Computed values

a Σ3(112) grain boundary in Mo with its roomy atom taken out by PET-MAD (a learned potential) => segregation energy per defect -2.65 eV, boundary energy 0.587 J/m², excess volume 0.0189 Å
Σ7(123) grain boundary of W with one C atom added in cavity no. 1 by r2SCAN (relaxing) => segregation energy per defect -2.13 eV, excess volume 0.430 Å, specific resistance 1.940 fΩ m²
a (10-14) grain boundary in Ru, second form, with its tight atom taken out, in a 4-fold cell by PET-MAD (a learned potential) => segregation energy per defect -1.30 eV, boundary energy 1.73 J/m², excess volume 0.249 Å
W Σ3(112) GB with two H interstitials (sites 1 and 3) by PET-MAD (a learned potential) => segregation energy per defect -0.554 eV, boundary energy -0.712 J/m², excess volume 0.357 Å